Calculations on ClF3 adsorbed on bare InP(110) (coverage 0.68 per nm², reacted: split into Cl (on In and P), 2 × F (on In) and F (on P), 3 Cl-F bonds opened) with rev-vdW-DF2//r2SCAN+rVV10 (remark: the same calculation in r2SCAN+rVV10 missed its lab check; other products may be lower) yield a reactive adsorption energy from the gas (negative if exothermic) of -8.11 eV.
Calculations on Mn adatom on free-standing graphene with a H-passivated six-atom pore (one ring missing), one H on each of the 6 rim atoms with RPBE on r2SCAN+rVV10 geometries (remark: the same calculation in r2SCAN+rVV10 missed its lab check; the highest hop lies on one face, not in the crossing) yield an energy relative to the free atom (at the transition state for passing through) of 1.18 eV and an energy relative to an adatom on the pristine sheet (at the transition state for passing through) of 0.94 eV.
Calculations on the reaction SiCl3* + H* → SiCl2* + HCl(g) (elimination from an adsorbed fragment; the group's Cl leaves with the other site's H) at two neighbouring atoms of a step's edge (Si-SiCl3 and Si-H) on otherwise H-covered Si(001)-2×1 with unrebonded SB steps (4.73 nm² cell) with HSE06-D3(BJ)//r2SCAN+rVV10 (remark: not checked against measurements) yield a reaction energy (to the separated products, at the best site found) of 2.31 eV.
Calculations on (0001) cleavage through a layer of substitutional Ag on Ru sites in Ru (space group P6<sub>3</sub>/mmc, No. 194) (silver sheet concentration 3.95/nm², equivalent to 1 in every 4 primitive planar cells, neutral supercell, split at an interlayer distance of 2.13 Å and then relaxed, Ag on the exposed face) with DFT-r2SCAN yield a work function (of the face with Ag) of 4.9 eV.
With transition-state theory on HSE06-D3(BJ)//r2SCAN+rVV10 with a ωB97M-V cluster correction, we obtain for the reaction N-H* + N-Zr(NMe2)3* → (N)2Zr(NMe2)2* + HNMe2 (later ligand exchange; following N-H* + Zr(NMe2)4 → N-Zr(NMe2)3* + HNMe2; the grafted Zr is bonded to one NH and one NH2 of the surface) on NH<sub>2</sub>/NH-terminated β-Si<sub>3</sub>N<sub>4</sub>(0001) (6.0 and 6.0 nm⁻², respectively) (1.50 nm² supercell) (remark: r2SCAN+rVV10 missed its lab check on barriers; may be largely strain) a log10 of the rate constant of crossing the barrier in s⁻¹ (100 °C) of 4.0, a log10 of the rate constant of crossing the barrier in s⁻¹ (200 °C) of 5.9, a log10 of the rate constant of crossing the barrier in s⁻¹ (300 °C) of 7.1 and a log10 of the rate constant of crossing the barrier in s⁻¹ (400 °C) of 8.0.
Calculations on the band of the bend of OH bonded to Ge (one mode per cell) at the reacting site before the step Ge-O-H* + Hf(NMe2)4 → Ge-O-Hf(NMe2)3* + HNMe2 (earlier: GeCl4 binds at O-H and loses Cl as HCl, then H2O replaces the grafted group's Cl with OH, releasing HCl (three times)) on (101)-oriented alpha-cristobalite SiO<sub>2</sub> with 4.9 Q3 Si-OH surface sites per nm² (cell area 1.6 nm²) with r2SCAN+rVV10 (remark: such values missed their lab check in r2SCAN+rVV10) yield a harmonic wavenumber of 1275 cm-1.
With LAK on r2SCAN geometries, we obtain for an O atom (bonded to 3 Ga; 2.45 Å from the defect) at an O vacancy (charge 0; the missing O was bonded to 2 Ga and 1 Zn; nearest metals Ga at 0.9 Å, Ga at 2.0 Å, Zn at 2.2 Å, Zn at 2.9 Å and Ga at 3.2 Å) in amorphous 2:3:1 indium-gallium-zinc oxide (remark: such values missed their lab check; a learned potential made the glass; includes a lasting rearrangement of the glass) a quadrupole coupling C_Q of ¹⁷O of 5.10 MHz.
Calculations on gaseous Fe(C2Me2)(CO)4 (name: (2-butyne)tetracarbonyliron) with binary-encounter-Bethe (BEB) theory on G0W0 levels//ωB97X-D3(BJ) (remark: not checked against measurements) yield an electron-impact ionization rate coefficient (Maxwellian electrons, kT = 2 eV) of 8.2e-16 m³/s, an electron-impact ionization rate coefficient (Maxwellian electrons, kT = 3 eV) of 5.2e-15 m³/s, an electron-impact ionization rate coefficient (Maxwellian electrons, kT = 5 eV) of 3.1e-14 m³/s and an electron-impact ionization rate coefficient (Maxwellian electrons, kT = 10 eV) of 1.6e-13 m³/s.
Calculations on a Ga atom (neighbours O at 1.84, 1.85, 1.88 and 1.89 Å; nearest metal In at 3.18 Å; 4.6 Å from the defect) at an O vacancy with one H 2.1 Å away (charge 0; as H on metal; the missing O was bonded to 3 Ga; the metals nearest to the vacant site are Ga at 1.7 Å, Ga at 2.2 Å, Ga at 2.4 Å, Ga at 3.2 Å and Ga at 3.4 Å) in amorphous oxide of In and Ga in the atomic ratio 1:5 with HSE06 on r2SCAN geometries (remark: not checked against measurements; a learned potential made the glass; this method's Ga and In couplings were 30 to 70% too small in two measured radicals; the isotropic part lacks core polarization; this form is never the stable one in HSE06) yield an isotropic ⁶⁹Ga hyperfine coupling of 49.7 MHz, a principal ⁶⁹Ga hyperfine value (smallest in size) of 47.5 MHz, a principal ⁶⁹Ga hyperfine value (middle in size) of 48.2 MHz and a principal ⁶⁹Ga hyperfine value (largest in size) of 53.5 MHz.
Calculations on one Ar atom in non-crystalline SnO<sub>2</sub> (at one cell's bottleneck, in a ring of 5 Sn and 5 O atoms, centred 1.1 Å from the nearest atom of the undisturbed glass, closest contact Ar to O 2.54 Å) with r2SCAN+rVV10 (remark: a learned potential made the glass; bonds of the glass change; a lower path may be missing) yield a length of the hop over the barrier of 3.3 Å, a largest net move of an atom of the glass in the hop over the barrier of 2.3 Å, a barrier of that single hop from its shallower side (at coarser settings) of 0.91 eV and a barrier of that single hop from its deeper side (at coarser settings) of 2.53 eV.
With r2SCAN+rVV10, we obtain for one He atom in non-crystalline MgAl<sub>2</sub>O<sub>4</sub> (at one cell's bottleneck, in a ring of 4 Al and 4 O atoms, centred 1.67 Å from the nearest atom of the undisturbed glass, closest contact He to Al 2.00 Å, at the transition state) (remark: a learned potential made the glass; bonds of the glass change) a Bader charge of He of -0.06 e, a largest displacement of an atom of the glass of 0.45 Å and a strain energy of the glass of 0.34 eV.
Calculations on the reaction CoCl2(CO)2* + 2 H* (on O) → Co vacancy holding 2 H + CoCl2(CO)2(g) at a top Co atom (originally bonded to 5 O) on clean CoO(100) (1.42 nm² surface cell) with rev-vdW-DF2//r2SCAN+rVV10 (remark: not checked against measurements; a state is an ion pair, not a neutral adsorbed molecule; a state may be metastable; a structure isn't fully relaxed; another spin state is close in energy; its electronic state is in doubt) yield a desorption energy of the etch product of 3.13 eV.
Calculations on an individual Mg atom on the (100) surface of Al with DFT-PBEsol (remark: the same calculation in r2SCAN+rVV10 missed its lab check on metal adatoms) yield an adsorption energy from the free atom (negative if bound) of -1.452 eV.
With RPBE//rev-vdW-DF2, we obtain for an Al(CH<sub>3</sub>)<sub>3</sub> adsorbate on Al-terminated Al<sub>3</sub>Ta(110) bearing 5.7 I atoms nm⁻² (surface cell area 1.4 nm²) (remark: the same calculation in rev-vdW-DF2 missed its lab check on clean surfaces; the layer rearranges into a higher form than its reference, and a lower one may exist; it may split as it lands; an adsorbed state may be short-lived; it binds differently on the clean surface) a change in adsorption energy from the clean surface (positive if weaker) of 0.69 eV.
Calculations on *WO(CH<sub>3</sub>)Cl<sub>3</sub> + *H → *WOCl<sub>3</sub> + *CH<sub>4</sub> on W(110) with harmonic transition-state theory on RPBE//rev-vdW-DF2 (remark: the barrier may be far too high, as the path may not begin at the reactant's lowest pose) yield a log10 of the forward rate constant in s⁻¹ (200 °C, per site at unit coverages) of -0.5, a log10 of the forward rate constant in s⁻¹ (300 °C, per site at unit coverages) of 2.0, a log10 of the forward rate constant in s⁻¹ (400 °C, per site at unit coverages) of 3.7 and a log10 of the backward rate constant in s⁻¹ (300 °C, per site at unit coverages) of -8.7.
Calculations on Ag on Al's site in GaAl7N8 (space group Cm) (an ordered alloy, on the 2a site with 4 N neighbours at a mean 1.90 Å) with DFT-HSE06 yield a highest stable charge of 1 e and a lowest stable charge of -2 e.